[r2SCAN molecular dynamics] (100) surface of MgO, initially bare, where 2.8 O per nm² are each replaced by 2 F, recoil ejection of MgF from the surface, kick along the outward normal to the group MgF as a whole with ligands that it shared with its neighbours, which has 3 Mg-F and 1 F-Mg bonds to the surface and whose Mg is outermost, 1.41 nm² cell at 0 K, one trajectory after a recoil of 15.66 eV: force pulling the MgF back (at 6.51 fs) = 2.80 eV/Å, force pulling the MgF back (at 13.23 fs) = 4.05 eV/Å, force pulling the MgF back (at 20.01 fs) = 4.18 eV/Å, force pulling the MgF back (at 26.69 fs) = 3.77 eV/Å, force pulling the MgF back (at 35.38 fs) = 3.34 eV/Å, force pulling the MgF back (at 44.93 fs) = 2.97 eV/Å